Computed values

According to CCSD(T)//ωB97X-D3(BJ), the gas-phase addition reaction of MoOCl3 with SiH4 giving Mo(SiH3)(OH)Cl3 (remark: not checked against measurements) has a 298 K reaction enthalpy of 68.8 kJ mol⁻¹.

According to PW6B95-D3(BJ)//ωB97X-D3(BJ), the gas-phase oxidative addition of H2 to Pt(CH2CHCH2)2 to form PtH2(CH2CHCH2)2 (remark: the same calculation in ωB97M-V missed its lab check on transition metals' reaction enthalpies) has a 298 K reaction enthalpy of 46.5 kJ mol⁻¹.

According to r²SCAN-D4//ωB97X-D3(BJ), the gas-phase reaction SiCl3(CH2CH2CH3) + SiH3NHSiH3 → SiCl2(N(SiH3)2)(CH2CH2CH3) + HCl (second reactant: a molecular model of an imide bridge; surface modeled: silicon nitride) (remark: not checked against measurements) has a 298 K reaction enthalpy of 18.6 kJ mol⁻¹.

At the ωB97M-V//ωB97X-D3(BJ) level, the gas-phase oxidative addition Ir(MeCp) + HI → IrH(MeCp)I (remark: this method missed its lab check on transition metals' reaction enthalpies; strong spin-orbit coupling is left out) shows a 298 K reaction enthalpy of -376.0 kJ mol⁻¹, a ΔG_rxn (100 °C, 1 bar) of -315.4 kJ mol⁻¹, a ΔG_rxn (200 °C, 1 bar) of -298.7 kJ mol⁻¹, a ΔG_rxn (300 °C, 1 bar) of -281.9 kJ mol⁻¹ and a ΔG_rxn (400 °C, 1 bar) of -265.2 kJ mol⁻¹.

According to ωB97M(2)//PBE0-D3(BJ), the gas-phase reaction EtCpH → cyclo[C(CHCH3)CHCHCHCH] + H2 (EtCpH: 1-ethylcyclopentadiene) (remark: not checked against measurements) has a ΔH_298K of reaction of 108.7 kJ mol⁻¹.

According to r²SCAN-D4//ωB97X-D3(BJ), the bimolecular gas-phase abstraction step CH3 + AlF3 → CH3F + AlF2 has a 298 K reaction enthalpy of 187.3 kJ mol⁻¹.

According to optB88-vdW//PBE0-D3(BJ), the gas-phase reaction MoCl3 → MoCl2 + Cl has a ΔH_298K of reaction of 406.1 kJ mol⁻¹.

According to r²SCAN-D4//PBE0-D3(BJ), the gas-phase reaction Co(acac)(cod) + NH3 → Co(NH2)(cod) + Hacac (acac: acetylacetonato, cod: 1,5-cyclooctadiene) (remark: not checked against measurements; a ground state's spin is unsure) has a ΔH_298K for the reaction of 144.0 kJ mol⁻¹.

According to ωB97M(2)//PBE0-D3(BJ), the gas-phase reaction TiCp(OMe)3 + H2 → TiCpH(OMe)2 + MeOH (remark: not checked against measurements) has a ΔH_298K for the reaction of 113.4 kJ mol⁻¹.

According to CCSD(T)//ωB97X-D3(BJ), the gas-phase reaction HCl + SiH(NH2)3 → H2 + SiCl(NH2)3 (second reactant: a molecular model of a hydride on nitride; surface modeled: silicon nitride) (remark: not checked against measurements) has a 298 K reaction enthalpy of -101.8 kJ mol⁻¹.

At the r²SCAN-D4//ωB97X-D3(BJ) level, the gas-phase abstraction CuCl + CH3 → Cu + CH3Cl (remark: the same calculation in ωB97M-V missed its lab check on transition metals' reaction enthalpies) shows a 298 K reaction enthalpy of 28.6 kJ mol⁻¹.

According to PW6B95-D3(BJ)//ωB97X-D3(BJ), the gas-phase ligand exchange CoCp2 + AlCl3 → CoCpCl + AlCpCl2 (remark: not checked against measurements) has a 298 K reaction enthalpy of 47.5 kJ mol⁻¹.